Computed values

Task: estimate the PBEsol result for tantalum molybdenum boride (TaMoB4) in P-6m2.
Answer: E_f -0.6 eV/atom

Task: estimate the PBE+U result for potassium cobalt vanadium oxide (KCoV2O7) in P2/c.
Answer: E_f -2.1 eV/atom

Task: estimate the r2SCAN result for GaNaSeTe in P4mm (remark: doubtful: it includes the strain energy of another functional's geometry).
Answer: E_f -0.4 eV/atom

Q: What does vdW-DF-cx give for lithium nickel silicide (LiNi2Si) in P6_3/mmc (remark: doubtful: it includes the strain energy of another functional's geometry)?
A: The E_f is -0.3 eV/atom.

Task: estimate the MACE-MPA-0+D3(BJ) (machine-learned potential) result for BST50 in P4mm.
Answer: E_f -3.4 eV/atom

Q: What does PET-MAD-S 1.6+D3(BJ) (machine-learned potential) give for Ca2CdSnF8 in P4mm?
A: The E_f is -3.2 eV/atom.

Q: What does PET-MAD-S 1.6 (machine-learned potential) give for intermetallic Zr5Nb in Pmmm?
A: The E_f is 0.1 eV/atom.

Q: What does SevenNet-0 (machine-learned potential) give for 15R-silicon carbide?
A: The E_f is -0.3 eV/atom.
Measurements on it find a formation enthalpy of -65.6 kJ/mol (15R, 298 K).

Task: estimate the PET-OMat-S (machine-learned potential) result for intermetallic RhCo7 in Fmmm.
Answer: E_f 0.0 eV/atom

Task: estimate the PET-OMat-S (machine-learned potential) result for FePtNi6 in Pmm2.
Answer: E_f -0.1 eV/atom

Q: What does rev-vdW-DF2 give for B6N5Sb in P-6m2?
A: The E_f is 0.7 eV/atom.

Task: estimate the optB88-vdW result for lithium scandate in P4_12_12.
Answer: E_f -3.2 eV/atom

Task: estimate the PBE+U result for CoO9Sb2Sr3 in Immm.
Answer: E_f -2.4 eV/atom

Q: What does LDA give for lead aluminum zirconium oxide (PbAl2ZrO6) in R32 (remark: doubtful: it includes the strain energy of another functional's geometry)?
A: The E_f is -3.1 eV/atom.

Task: estimate the PET-OMAD-S (machine-learned potential) result for PbCdS2 in P3m1.
Answer: E_f -0.4 eV/atom

Task: estimate the PET-MAD-S 1.6 (machine-learned potential) result for SbGaS2Te in Imm2.
Answer: E_f -0.2 eV/atom

Task: estimate the PBEsol result for α-GaPO4 in P3121.
Answer: E_f -2.2 eV/atom
Measurements on it find a formation enthalpy of -1413 kJ/mol (trigonal).

Task: estimate the PBE result for Ba2TiNbSe6 in P-3m1.
Answer: E_f -1.4 eV/atom

Q: What does PBEsol give for sodium lanthanum ruthenium oxide (NaLaRu2O6) in Fm-3m (remark: doubtful: it includes the strain energy of another functional's geometry)?
A: The E_f is -1.7 eV/atom.

Q: What does WC give for Cu2InGaO4 in P-3m1 (remark: doubtful: it includes the strain energy of another functional's geometry)?
A: The E_f is -1.2 eV/atom.

Task: estimate the PBE+D3 result for AgCLiO3 in P2_1/c (P21 ordering, 83% unlike pairs) (remark: doubtful: it includes the strain energy of another functional's geometry).
Answer: E_f -1.3 eV/atom

Task: estimate the PBEsol result for manganese cobalt lead germanide (MnCo3PbGe3) in R3.
Answer: E_f 0.0 eV/atom

Task: estimate the MACE-MPA-0 (machine-learned potential) result for barium niobium tantalum oxide (Ba2NbTaO6) in P4/mmm.
Answer: E_f -3.0 eV/atom

Task: estimate the rev-vdW-DF2 result for tin magnesium oxide (Sn5MgO6) in P4mm.
Answer: E_f -1.6 eV/atom